Relaxed structures from a DFT study of Y on Mo's site beside a vacancy of Te in free-standing monolayer 2H-MoTe2

They can include metastable forms and reference structures, such as a clean host or a free molecule. Learned potentials proposed many of the starting structures, and made any amorphous part.

A slab (Mo35Te71Y, net moment 3 μB), relaxed in HSE06:
107
Lattice="21.0747 0 0 -10.5374 18.2512 0 0 0 20" pbc="T T F"
Te 0.001 2.226 7.977
Te -1.794 5.206 8.069
Te 1.794 5.207 8.071
Te 0 8.204 8.218
Te 3.471 2.009 8.277
Te 7.008 2.031 8.324
Te 10.537 2.04 8.33
Te 14.066 2.031 8.323
Te 17.603 2.007 8.278
Te 5.268 5.063 8.285
Te 8.779 5.063 8.335
Te 12.296 5.063 8.335
Te 15.807 5.063 8.284
Te -3.539 8.149 8.263
Te 3.539 8.149 8.263
Te 7.037 8.103 8.316
Te 10.537 8.1 8.34
Te 14.038 8.103 8.316
Te 8.786 11.144 8.348
Te 12.289 11.144 8.347
Te -5.274 11.154 8.313
Te -1.763 11.198 8.271
Te 1.763 11.199 8.271
Te 5.274 11.155 8.313
Te -7.004 14.167 8.323
Te -3.511 14.205 8.322
Te 0 14.219 8.3
Te 3.511 14.205 8.323
Te 7.004 14.167 8.323
Te -5.222 17.214 8.289
Te 5.222 17.213 8.289
Te -1.746 17.251 8.316
Te 1.745 17.251 8.316
Te 10.537 14.201 8.396
Te -8.725 17.19 8.364
Te 8.725 17.189 8.364
Mo -1.612 3.283 9.837
Mo 1.613 3.282 9.837
Mo -0.001 6.099 9.919
Mo -3.47 6.093 10.023
Mo 3.471 6.094 10.023
Mo -1.765 9.157 10.033
Mo 1.765 9.158 10.033
Mo 10.537 0.012 10.112
Mo 8.767 3.036 10.118
Mo 12.308 3.036 10.118
Mo 5.207 3.052 10.069
Mo 15.868 3.052 10.068
Mo 6.999 6.078 10.101
Mo 10.538 6.076 10.124
Mo 14.076 6.078 10.101
Mo 5.27 9.119 10.089
Mo 8.774 9.109 10.125
Mo 12.3 9.109 10.125
Mo 15.805 9.118 10.089
Mo -7.008 12.15 10.124
Mo 10.538 12.145 10.147
Mo -3.505 12.166 10.092
Mo 0 12.179 10.073
Mo 3.505 12.166 10.092
Mo 7.008 12.15 10.124
Mo -5.265 15.211 10.119
Mo -1.747 15.219 10.101
Mo 1.746 15.219 10.101
Mo 5.265 15.211 10.12
Mo -6.928 18.196 10.097
Mo -3.509 18.242 10.104
Mo 3.508 18.242 10.104
Mo 6.928 18.195 10.097
Mo -8.699 15.127 10.165
Mo 8.699 15.127 10.165
Y 0.001 0.354 10.328
Te 3.236 2.071 11.727
Te 17.837 2.07 11.726
Te -1.652 5.075 11.792
Te 1.652 5.076 11.79
Te -3.478 8.096 11.835
Te 0 8.096 11.767
Te 3.479 8.097 11.835
Te 6.956 2.039 11.877
Te 10.537 2.035 11.904
Te 14.119 2.039 11.877
Te 5.193 5.067 11.855
Te 8.757 5.065 11.898
Te 12.318 5.065 11.898
Te 15.881 5.066 11.854
Te 7.001 8.094 11.898
Te 10.537 8.097 11.913
Te 14.074 8.094 11.897
Te -5.24 11.128 11.892
Te -1.743 11.144 11.86
Te 1.743 11.145 11.861
Te 5.24 11.128 11.892
Te 8.766 11.13 11.919
Te 12.309 11.13 11.919
Te -6.96 14.139 11.948
Te 6.961 14.139 11.948
Te -3.493 14.188 11.887
Te 0 14.19 11.882
Te 3.493 14.189 11.887
Te 10.538 14.185 11.926
Te -5.218 17.237 11.926
Te -1.75 17.244 11.896
Te 1.75 17.244 11.896
Te 5.217 17.236 11.926
Te -8.607 17.146 12.023
Te 8.608 17.146 12.023

A slab (Mo35Te71Y, charge -1, net moment 2 μB), relaxed in r2SCAN+rVV10:
107
Lattice="21.2375 0 0 -10.6187 18.3922 0 0 0 20" pbc="T T F"
Te 0.01 2.24 7.979
Te 1.816 5.208 8.119
Te -1.798 5.253 8.062
Te 3.549 2.037 8.229
Te 17.715 1.999 8.235
Te 0.009 8.249 8.233
Te 7.081 2.049 8.314
Te 14.169 2.042 8.307
Te 10.62 2.052 8.329
Te 5.318 5.11 8.296
Te 8.856 5.108 8.323
Te 12.393 5.104 8.325
Te 15.933 5.103 8.277
Te -3.559 8.217 8.261
Te 3.563 8.216 8.255
Te 7.092 8.176 8.315
Te 10.622 8.173 8.339
Te 14.152 8.174 8.311
Te -5.312 11.249 8.317
Te 5.309 11.241 8.314
Te 8.855 11.243 8.339
Te 12.385 11.242 8.342
Te -1.775 11.279 8.274
Te 1.771 11.277 8.275
Te -7.057 14.283 8.314
Te -3.539 14.319 8.317
Te -0.006 14.323 8.304
Te 3.526 14.306 8.314
Te 7.043 14.271 8.307
Te -8.809 17.329 8.314
Te 5.246 17.334 8.279
Te 8.775 17.314 8.325
Te -5.289 17.37 8.319
Te -1.762 17.379 8.304
Te 1.751 17.376 8.308
Te 10.623 14.332 8.393
Mo -1.694 3.278 9.817
Mo 1.733 3.197 9.869
Mo -0.003 6.134 9.942
Mo -3.495 6.144 10.02
Mo 3.51 6.173 10.033
Mo -1.774 9.225 10.045
Mo 1.788 9.225 10.048
Mo 3.574 0.024 10.091
Mo 7.107 0.001 10.105
Mo 10.615 0 10.113
Mo 5.269 3.059 10.073
Mo 8.842 3.071 10.118
Mo 12.41 3.06 10.114
Mo 15.99 3.058 10.055
Mo 7.079 6.134 10.103
Mo 10.624 6.124 10.124
Mo 14.184 6.128 10.098
Mo -5.307 9.192 10.094
Mo 5.303 9.191 10.095
Mo 8.844 9.197 10.126
Mo 12.401 9.19 10.126
Mo 7.063 12.249 10.124
Mo -7.068 12.256 10.127
Mo -3.526 12.267 10.1
Mo -0.003 12.268 10.083
Mo 3.525 12.261 10.099
Mo 10.618 12.25 10.145
Mo -5.308 15.317 10.12
Mo -1.765 15.341 10.107
Mo 1.759 15.333 10.105
Mo 5.29 15.317 10.115
Mo 6.98 18.326 10.078
Mo 3.526 18.382 10.099
Mo -8.753 15.287 10.154
Mo 8.742 15.254 10.151
Y 0.006 0.334 10.258
Te 17.954 2.06 11.731
Te 3.346 2.099 11.798
Te -1.683 5.091 11.789
Te 1.698 5.09 11.776
Te 16.005 5.096 11.847
Te 0.005 8.149 11.788
Te -3.506 8.155 11.847
Te 10.624 2.049 11.904
Te 7.031 2.057 11.89
Te 14.231 2.052 11.878
Te 5.255 5.112 11.85
Te 8.837 5.109 11.911
Te 12.418 5.104 11.903
Te 3.512 8.167 11.865
Te 7.061 8.166 11.904
Te 10.622 8.168 11.915
Te 14.184 8.159 11.904
Te -5.284 11.223 11.899
Te -1.759 11.229 11.878
Te 1.755 11.23 11.878
Te 5.282 11.219 11.899
Te 8.838 11.233 11.927
Te 12.4 11.231 11.927
Te -3.525 14.306 11.902
Te -0.005 14.301 11.892
Te 3.515 14.297 11.9
Te 10.622 14.328 11.909
Te -5.294 17.397 11.893
Te -1.767 17.377 11.913
Te 1.762 17.375 11.904
Te 5.258 17.365 11.917
Te -7.024 14.268 11.954
Te 7.01 14.254 11.953
Te -8.713 17.32 12.021
Te 8.687 17.291 12.008

A slab (Mo35Te71Y, charge -1, net moment 4 μB), relaxed in r2SCAN+rVV10:
107
Lattice="21.2375 0 0 -10.6187 18.3922 0 0 0 20" pbc="T T F"
Te -1.809 5.295 8.001
Te 1.811 5.296 8
Te 3.595 1.963 8.147
Te 17.644 1.962 8.147
Te 0.001 2.272 8.098
Te 7.095 2.037 8.245
Te 14.145 2.037 8.245
Te 5.313 5.108 8.228
Te 15.926 5.107 8.228
Te -3.568 8.24 8.2
Te 3.569 8.241 8.2
Te 0.001 8.26 8.192
Te -1.773 11.282 8.23
Te 1.775 11.282 8.23
Te -5.247 17.33 8.244
Te 5.249 17.33 8.244
Te 10.62 2.046 8.266
Te 8.854 5.107 8.261
Te 12.385 5.107 8.261
Te 7.092 8.184 8.258
Te 10.62 8.175 8.278
Te 14.147 8.183 8.258
Te 8.857 11.246 8.298
Te 12.382 11.245 8.298
Te -5.311 11.254 8.26
Te 5.313 11.254 8.26
Te -7.078 14.29 8.309
Te -3.532 14.303 8.266
Te 0.001 14.318 8.257
Te 3.533 14.303 8.267
Te 7.08 14.29 8.309
Te 10.62 14.314 8.323
Te -8.794 17.326 8.294
Te 8.795 17.326 8.294
Te -1.753 17.366 8.256
Te 1.754 17.366 8.256
Mo -1.887 3.304 9.753
Mo 1.889 3.305 9.753
Mo 0.001 6.142 9.896
Mo 5.274 3.039 9.997
Mo 15.966 3.039 9.997
Mo 7.071 6.132 10.036
Mo 14.169 6.131 10.036
Mo -3.5 6.179 9.961
Mo 3.501 6.179 9.96
Mo -5.307 9.203 10.043
Mo -1.787 9.231 10
Mo 1.788 9.231 10
Mo 5.309 9.204 10.043
Mo 0.001 12.268 10.041
Mo -6.986 18.326 10.043
Mo 6.988 18.326 10.043
Mo -3.514 18.387 10.048
Mo 3.515 18.387 10.048
Mo 10.62 0 10.058
Mo 8.843 3.064 10.054
Mo 12.397 3.064 10.055
Mo 10.62 6.125 10.062
Mo 8.849 9.187 10.073
Mo 12.391 9.187 10.073
Mo -7.055 12.234 10.082
Mo 7.056 12.235 10.082
Mo -3.529 12.261 10.055
Mo 3.531 12.261 10.055
Mo 10.62 12.262 10.104
Mo -5.275 15.322 10.077
Mo -1.762 15.327 10.059
Mo 1.764 15.327 10.059
Mo 5.277 15.322 10.077
Mo 8.838 15.274 10.125
Mo 12.401 15.274 10.125
Y 0 0.246 10.268
Te 3.358 2.052 11.714
Te 17.882 2.052 11.714
Te -1.722 5.107 11.729
Te 1.723 5.107 11.729
Te 0.001 8.155 11.738
Te 7.032 2.057 11.825
Te 10.619 2.05 11.848
Te 14.207 2.057 11.826
Te 5.245 5.101 11.77
Te 8.83 5.108 11.844
Te 12.409 5.108 11.844
Te 15.995 5.1 11.771
Te -3.518 8.168 11.805
Te 3.52 8.168 11.805
Te 7.061 8.159 11.846
Te 14.178 8.159 11.846
Te -1.758 11.229 11.835
Te 1.759 11.23 11.835
Te 0.001 14.299 11.849
Te 10.62 8.161 11.863
Te -5.282 11.22 11.862
Te 5.284 11.22 11.862
Te 8.839 11.223 11.877
Te 12.401 11.223 11.877
Te -7.035 14.264 11.88
Te -3.515 14.292 11.863
Te 3.517 14.292 11.863
Te 7.037 14.265 11.881
Te 10.62 14.295 11.918
Te -5.244 17.367 11.869
Te -1.759 17.374 11.854
Te 1.76 17.374 11.854
Te 5.246 17.367 11.869
Te -8.67 17.294 11.999
Te 8.671 17.294 12

A slab (Mo35Te71Y, charge -1), relaxed in r2SCAN+rVV10:
107
Lattice="21.2375 0 0 -10.6187 18.3922 0 0 0 20" pbc="T T F"
Te 0.001 2.196 7.973
Te -1.799 5.16 8.207
Te 1.799 5.162 8.208
Te 3.531 2.063 8.313
Te 17.706 2.062 8.313
Te -3.553 8.192 8.332
Te 0 8.22 8.306
Te 3.552 8.193 8.331
Te -1.771 11.263 8.34
Te 1.77 11.263 8.341
Te 7.08 2.052 8.379
Te 10.618 2.054 8.406
Te 14.155 2.052 8.377
Te 5.316 5.112 8.365
Te 8.851 5.112 8.391
Te 12.385 5.112 8.392
Te 15.92 5.11 8.366
Te 7.087 8.178 8.378
Te 10.618 8.178 8.407
Te 14.149 8.177 8.377
Te -5.305 11.236 8.383
Te 5.304 11.237 8.384
Te 8.855 11.252 8.395
Te 12.381 11.252 8.395
Te -7.031 14.267 8.355
Te -3.527 14.312 8.375
Te 0 14.318 8.373
Te 3.525 14.312 8.374
Te 7.03 14.267 8.357
Te -8.75 17.324 8.373
Te 8.753 17.325 8.376
Te -5.263 17.372 8.38
Te -1.753 17.378 8.366
Te 1.752 17.378 8.367
Te 5.263 17.373 8.383
Te 10.619 14.367 8.453
Mo -1.667 3.158 9.956
Mo 1.665 3.159 9.955
Mo -0.001 6.112 10.022
Mo 3.595 0.034 10.147
Mo 17.646 0.034 10.148
Mo 5.276 3.067 10.144
Mo 15.958 3.064 10.144
Mo -3.504 6.143 10.11
Mo 3.505 6.146 10.11
Mo -1.778 9.212 10.118
Mo 1.778 9.212 10.118
Mo -0.001 12.257 10.148
Mo 7.123 0.003 10.171
Mo 14.112 0.005 10.171
Mo 8.832 3.076 10.187
Mo 12.405 3.075 10.187
Mo 7.076 6.141 10.173
Mo 10.618 6.128 10.192
Mo 14.161 6.142 10.172
Mo 5.3 9.182 10.161
Mo 8.836 9.209 10.188
Mo 12.401 9.208 10.188
Mo 15.935 9.18 10.161
Mo -7.07 12.259 10.182
Mo -3.519 12.264 10.162
Mo 3.518 12.265 10.162
Mo 7.07 12.259 10.183
Mo 10.617 12.268 10.196
Mo -8.706 15.298 10.198
Mo -5.3 15.305 10.175
Mo -1.765 15.341 10.169
Mo 1.765 15.341 10.17
Mo 5.297 15.304 10.176
Mo 8.706 15.301 10.198
Mo -0.001 18.382 10.181
Y 0.005 0.369 10.261
Te 3.341 2.107 11.856
Te 17.894 2.108 11.857
Te -1.681 5.057 11.861
Te 1.682 5.058 11.86
Te 5.259 5.112 11.928
Te 15.977 5.11 11.927
Te -0.001 8.133 11.862
Te -3.506 8.152 11.929
Te 3.505 8.153 11.93
Te -1.757 11.222 11.944
Te 1.756 11.223 11.944
Te 10.619 14.37 11.936
Te 5.275 17.392 11.948
Te 10.618 2.05 11.967
Te 7.033 2.055 11.962
Te 14.202 2.055 11.964
Te 8.833 5.114 11.981
Te 12.404 5.114 11.98
Te 7.061 8.173 11.973
Te 10.618 8.18 11.974
Te 14.176 8.172 11.974
Te -5.283 11.22 11.954
Te 5.282 11.221 11.955
Te 8.843 11.249 11.986
Te 12.393 11.249 11.985
Te -7.009 14.258 12.014
Te -3.52 14.302 11.963
Te -0.001 14.296 11.951
Te 3.518 14.302 11.965
Te 7.009 14.259 12.014
Te -8.699 17.323 12.027
Te 8.703 17.326 12.027
Te -5.276 17.391 11.95
Te -1.761 17.372 11.983
Te 1.759 17.372 11.982

A slab (Mo35Te71Y, charge -1, net moment 2 μB), relaxed in HSE06:
107
Lattice="21.0747 0 0 -10.5374 18.2512 0 0 0 20" pbc="T T F"
Te -0.001 2.233 7.997
Te -1.789 5.225 8.055
Te 1.797 5.195 8.099
Te 3.527 1.998 8.231
Te 17.552 1.976 8.221
Te 0.006 8.189 8.236
Te 3.534 8.162 8.249
Te 7.026 2.024 8.304
Te 10.534 2.033 8.318
Te 14.047 2.023 8.297
Te 5.269 5.07 8.289
Te 8.782 5.066 8.313
Te 12.29 5.066 8.312
Te 15.805 5.07 8.27
Te 7.033 8.113 8.305
Te 10.535 8.11 8.33
Te 14.039 8.112 8.301
Te -3.533 8.158 8.254
Te -5.268 11.157 8.311
Te -1.758 11.189 8.269
Te 1.759 11.191 8.271
Te 5.267 11.155 8.311
Te 8.782 11.156 8.331
Te 12.29 11.155 8.333
Te -6.986 14.16 8.295
Te -3.501 14.198 8.311
Te -0.001 14.208 8.3
Te 3.499 14.194 8.31
Te 6.982 14.157 8.29
Te -8.712 17.171 8.299
Te -5.223 17.212 8.296
Te -1.741 17.239 8.297
Te 1.738 17.238 8.298
Te 5.204 17.197 8.276
Te 8.695 17.174 8.316
Te 10.544 14.222 8.398
Mo 1.731 3.214 9.849
Mo -1.732 3.264 9.804
Mo -0.007 6.091 9.937
Mo 15.849 3.038 10.038
Mo -3.474 6.106 10.008
Mo 3.477 6.135 10.018
Mo -1.766 9.155 10.037
Mo 1.775 9.159 10.04
Mo 5.234 3.033 10.055
Mo 8.771 3.043 10.1
Mo 12.306 3.038 10.096
Mo 7.019 6.087 10.086
Mo 10.537 6.076 10.105
Mo 14.065 6.082 10.08
Mo 5.263 9.119 10.083
Mo 8.77 9.125 10.11
Mo 12.303 9.119 10.109
Mo 15.806 9.117 10.08
Mo 10.534 12.145 10.13
Mo -7.009 12.16 10.112
Mo -3.494 12.165 10.088
Mo -0.001 12.17 10.074
Mo 3.497 12.167 10.089
Mo 7.007 12.159 10.112
Mo -8.653 15.147 10.137
Mo 8.649 15.129 10.136
Mo -5.257 15.184 10.106
Mo -1.746 15.217 10.094
Mo 1.747 15.216 10.093
Mo 5.252 15.194 10.104
Mo -6.942 18.226 10.079
Mo -3.48 18.239 10.09
Mo 0.001 18.249 10.097
Mo 3.493 18.237 10.085
Mo 6.914 18.194 10.069
Y 0.027 0.284 10.233
Te 17.775 2.05 11.72
Te 3.329 2.065 11.765
Te -1.682 5.057 11.774
Te 1.689 5.067 11.768
Te 5.209 5.07 11.824
Te 15.871 5.062 11.821
Te -3.485 8.094 11.832
Te 0.003 8.091 11.772
Te 3.486 8.107 11.847
Te 6.977 2.034 11.864
Te 10.538 2.033 11.88
Te 14.107 2.037 11.854
Te 8.763 5.067 11.885
Te 12.314 5.065 11.879
Te 7.006 8.099 11.883
Te 10.536 8.103 11.889
Te 14.069 8.094 11.881
Te -5.242 11.13 11.877
Te -1.743 11.14 11.863
Te 1.743 11.145 11.864
Te 5.242 11.132 11.879
Te 8.767 11.144 11.907
Te 12.305 11.141 11.903
Te -6.954 14.143 11.941
Te 6.951 14.142 11.945
Te -3.489 14.186 11.883
Te 0 14.188 11.874
Te 3.488 14.186 11.882
Te 10.543 14.217 11.873
Te -5.223 17.238 11.889
Te -1.745 17.239 11.891
Te 1.748 17.241 11.886
Te 5.211 17.229 11.898
Te -8.615 17.158 12.003
Te 8.611 17.159 11.986

A slab (Mo35Te71Y, charge -1, net moment 4 μB), relaxed in HSE06:
107
Lattice="21.0747 0 0 -10.5374 18.2512 0 0 0 20" pbc="T T F"
Te -1.796 5.266 8.005
Te 1.796 5.266 8.005
Te 0 2.261 8.106
Te 3.568 1.937 8.162
Te 17.506 1.937 8.162
Te 7.041 2.017 8.249
Te 14.034 2.017 8.249
Te 5.27 5.07 8.232
Te 15.805 5.07 8.232
Te -3.541 8.182 8.206
Te 0 8.2 8.201
Te 3.541 8.182 8.206
Te -1.76 11.196 8.237
Te 1.76 11.196 8.237
Te -5.2 17.189 8.244
Te 5.2 17.189 8.244
Te 10.537 2.028 8.269
Te 8.785 5.066 8.263
Te 12.289 5.066 8.264
Te 7.037 8.12 8.263
Te 10.537 8.11 8.279
Te 14.038 8.12 8.263
Te -5.271 11.166 8.264
Te 5.271 11.166 8.264
Te 8.788 11.156 8.302
Te 12.287 11.156 8.302
Te -7.023 14.177 8.313
Te -3.504 14.19 8.272
Te 0 14.205 8.262
Te 3.504 14.191 8.273
Te 7.023 14.177 8.314
Te 10.537 14.199 8.326
Te -8.711 17.18 8.286
Te -1.738 17.23 8.262
Te 1.738 17.23 8.262
Te 8.711 17.18 8.286
Mo -1.878 3.295 9.755
Mo 1.877 3.294 9.755
Mo 0 6.101 9.9
Mo 5.239 3.019 9.994
Mo 15.836 3.018 9.994
Mo -3.476 6.138 9.96
Mo 3.476 6.138 9.96
Mo 7.015 6.082 10.033
Mo 14.059 6.082 10.033
Mo -5.268 9.133 10.041
Mo 5.268 9.133 10.041
Mo -1.775 9.162 10.001
Mo 1.775 9.162 10.001
Mo 0 12.174 10.04
Mo -6.917 18.171 10.043
Mo -3.487 18.24 10.046
Mo 3.487 18.24 10.046
Mo 6.917 18.171 10.043
Mo 10.537 -0.001 10.055
Mo 8.775 3.039 10.05
Mo 12.3 3.039 10.05
Mo 10.537 6.076 10.057
Mo 8.782 9.112 10.069
Mo 12.293 9.112 10.069
Mo -7 12.137 10.079
Mo 7 12.137 10.079
Mo -3.503 12.165 10.054
Mo 3.503 12.165 10.054
Mo 10.537 12.164 10.1
Mo 8.771 15.146 10.121
Mo 12.304 15.146 10.121
Mo -5.233 15.204 10.075
Mo -1.747 15.206 10.058
Mo 1.747 15.206 10.058
Mo 5.232 15.204 10.075
Y 0 0.202 10.249
Te 3.344 2.031 11.702
Te 17.73 2.031 11.702
Te -1.713 5.077 11.729
Te 1.713 5.077 11.728
Te 0 8.097 11.733
Te 6.981 2.038 11.815
Te 10.537 2.034 11.837
Te 14.094 2.038 11.815
Te 5.205 5.063 11.762
Te 8.762 5.067 11.833
Te 12.312 5.067 11.833
Te 15.87 5.063 11.762
Te -3.494 8.109 11.799
Te 3.494 8.109 11.799
Te 7.007 8.094 11.835
Te 14.067 8.094 11.835
Te -1.745 11.144 11.828
Te 1.745 11.144 11.828
Te 0 14.187 11.843
Te -1.744 17.238 11.845
Te 1.744 17.238 11.845
Te 10.537 8.095 11.853
Te -5.243 11.132 11.854
Te 5.243 11.132 11.854
Te 8.77 11.132 11.866
Te 12.305 11.133 11.866
Te -6.982 14.152 11.87
Te -3.488 14.18 11.854
Te 3.488 14.18 11.854
Te 6.982 14.152 11.87
Te 10.537 14.18 11.906
Te -5.196 17.226 11.868
Te 5.196 17.226 11.867
Te -8.593 17.15 11.995
Te 8.594 17.15 11.995

A slab (Mo35Te71Y, charge -1), relaxed in HSE06:
107
Lattice="21.0747 0 0 -10.5374 18.2512 0 0 0 20" pbc="T T F"
Te 0.001 2.241 8.002
Te -1.789 5.241 8.022
Te 1.791 5.241 8.022
Te 3.504 1.962 8.23
Te 17.574 1.963 8.232
Te -3.538 8.164 8.232
Te 0.001 8.205 8.204
Te 3.54 8.165 8.231
Te 7.018 2.022 8.286
Te 10.538 2.031 8.297
Te 14.058 2.023 8.286
Te 5.265 5.062 8.252
Te 8.781 5.061 8.298
Te 12.295 5.061 8.298
Te 15.811 5.062 8.252
Te 7.035 8.11 8.286
Te 10.538 8.101 8.3
Te 14.041 8.11 8.286
Te 8.786 11.148 8.32
Te 12.289 11.148 8.32
Te -5.27 11.16 8.278
Te -1.761 11.198 8.251
Te 1.762 11.198 8.251
Te 5.271 11.161 8.278
Te -7.02 14.177 8.329
Te -3.505 14.195 8.292
Te 0.001 14.212 8.277
Te 3.506 14.196 8.292
Te 7.021 14.177 8.329
Te 10.538 14.191 8.335
Te -8.721 17.185 8.31
Te -5.208 17.198 8.257
Te -1.743 17.239 8.291
Te 1.745 17.239 8.291
Te 5.209 17.198 8.257
Te 8.722 17.185 8.31
Mo -1.72 3.31 9.796
Mo 1.725 3.308 9.795
Mo 0.001 6.107 9.907
Mo 5.218 3.038 10.028
Mo 15.859 3.039 10.029
Mo -3.472 6.111 9.986
Mo 3.473 6.112 9.986
Mo -1.767 9.16 10.012
Mo 1.768 9.16 10.012
Mo 10.538 0.006 10.082
Mo 8.77 3.033 10.081
Mo 12.306 3.034 10.081
Mo 7.002 6.077 10.062
Mo 10.538 6.076 10.086
Mo 14.075 6.077 10.062
Mo -5.266 9.13 10.059
Mo 5.268 9.13 10.059
Mo 8.783 9.105 10.09
Mo 12.293 9.105 10.09
Mo -6.996 12.134 10.094
Mo 6.998 12.134 10.094
Mo -3.506 12.164 10.069
Mo 0.001 12.179 10.053
Mo 3.507 12.164 10.069
Mo 10.538 12.159 10.114
Mo 8.775 15.141 10.134
Mo 12.301 15.142 10.133
Mo -5.234 15.212 10.092
Mo -1.746 15.207 10.077
Mo 1.747 15.207 10.077
Mo 5.236 15.213 10.092
Mo -6.927 18.154 10.064
Mo -3.504 18.24 10.073
Mo 3.506 18.24 10.074
Mo 6.928 18.154 10.064
Y 0.001 0.288 10.266
Te 3.274 2.039 11.695
Te 17.803 2.04 11.695
Te 0.001 8.102 11.748
Te 6.962 2.038 11.841
Te 14.114 2.038 11.841
Te -1.678 5.09 11.763
Te 1.68 5.089 11.762
Te 5.195 5.063 11.806
Te 15.881 5.063 11.807
Te -3.487 8.102 11.809
Te 3.488 8.102 11.809
Te -1.745 11.145 11.838
Te 1.746 11.145 11.838
Te 10.538 2.033 11.869
Te 8.758 5.065 11.859
Te 12.318 5.065 11.859
Te 7.004 8.094 11.857
Te 10.538 8.094 11.879
Te 14.072 8.094 11.857
Te -5.241 11.131 11.871
Te 5.243 11.131 11.871
Te 8.769 11.131 11.88
Te 12.306 11.131 11.88
Te -6.983 14.151 11.883
Te -3.49 14.181 11.869
Te 0.001 14.187 11.861
Te 3.491 14.181 11.869
Te 6.984 14.151 11.883
Te 10.538 14.172 11.922
Te -5.209 17.226 11.898
Te -1.749 17.239 11.865
Te 1.75 17.239 11.865
Te 5.21 17.226 11.899
Te -8.616 17.147 11.998
Te 8.617 17.147 11.998

A slab (Mo35Te71Y, charge -2, net moment 1 μB), relaxed in r2SCAN+rVV10:
107
Lattice="21.2375 0 0 -10.6187 18.3922 0 0 0 20" pbc="T T F"
Te 0.014 2.254 7.969
Te 1.811 5.235 8.107
Te -1.795 5.265 8.061
Te 0.008 8.263 8.233
Te 3.524 2.023 8.25
Te 7.072 2.044 8.319
Te 10.621 2.049 8.335
Te 14.178 2.04 8.313
Te 17.745 1.993 8.261
Te 5.306 5.105 8.299
Te 8.85 5.103 8.333
Te 12.397 5.101 8.335
Te 15.942 5.098 8.284
Te -3.558 8.221 8.268
Te 3.561 8.223 8.261
Te 7.086 8.174 8.325
Te 10.621 8.166 8.339
Te 14.155 8.172 8.321
Te 5.306 11.243 8.311
Te 8.852 11.235 8.347
Te 12.386 11.238 8.35
Te -5.31 11.252 8.313
Te -1.775 11.284 8.281
Te 1.772 11.283 8.283
Te -7.08 14.297 8.346
Te -3.539 14.315 8.319
Te -0.004 14.325 8.307
Te 3.529 14.304 8.315
Te 7.065 14.277 8.342
Te -8.806 17.318 8.274
Te 5.251 17.333 8.279
Te 8.785 17.303 8.302
Te -5.282 17.358 8.302
Te -1.764 17.376 8.315
Te 1.757 17.374 8.319
Te 10.621 14.302 8.355
Mo -1.659 3.309 9.826
Mo 1.694 3.244 9.857
Mo -0.003 6.155 9.942
Mo -3.492 6.148 10.026
Mo 3.503 6.177 10.036
Mo -1.772 9.231 10.05
Mo 10.617 0 10.119
Mo 5.26 3.057 10.073
Mo 8.839 3.063 10.123
Mo 12.413 3.054 10.12
Mo 15.995 3.057 10.063
Mo 7.066 6.128 10.108
Mo 10.623 6.122 10.129
Mo 14.192 6.123 10.104
Mo -5.302 9.202 10.098
Mo 1.784 9.231 10.052
Mo 5.297 9.201 10.1
Mo 8.848 9.185 10.13
Mo 12.395 9.18 10.13
Mo -7.055 12.243 10.128
Mo 7.049 12.231 10.127
Mo -3.531 12.265 10.104
Mo -0.003 12.275 10.089
Mo 3.53 12.262 10.104
Mo 10.616 12.255 10.145
Mo -5.291 15.331 10.12
Mo -1.764 15.333 10.111
Mo 1.762 15.326 10.11
Mo 5.276 15.326 10.118
Mo 8.829 15.26 10.146
Mo 12.394 15.275 10.15
Mo 7.003 18.291 10.077
Mo -7.036 18.361 10.083
Mo -3.525 18.387 10.108
Mo 3.536 18.383 10.105
Y 0.024 0.286 10.215
Te 17.982 2.05 11.713
Te 3.306 2.078 11.761
Te -1.675 5.107 11.802
Te 1.689 5.105 11.786
Te 0.005 8.16 11.795
Te 10.624 2.046 11.91
Te 14.239 2.049 11.884
Te 7.018 2.051 11.89
Te 5.241 5.103 11.854
Te 8.83 5.104 11.911
Te 12.421 5.101 11.905
Te 16.013 5.092 11.853
Te -3.506 8.16 11.85
Te 3.51 8.171 11.867
Te 7.056 8.163 11.904
Te 10.622 8.163 11.923
Te 14.187 8.159 11.904
Te -5.284 11.228 11.91
Te -1.76 11.234 11.881
Te 1.756 11.235 11.881
Te 5.281 11.223 11.912
Te 8.837 11.228 11.924
Te 12.401 11.229 11.922
Te -7.053 14.286 11.92
Te -3.529 14.304 11.906
Te -0.003 14.302 11.9
Te 3.521 14.296 11.908
Te 7.041 14.269 11.919
Te 10.618 14.301 11.943
Te -5.296 17.387 11.907
Te -1.771 17.374 11.911
Te 1.768 17.373 11.905
Te 5.269 17.364 11.923
Te -8.727 17.319 12.031
Te 8.718 17.294 12.002
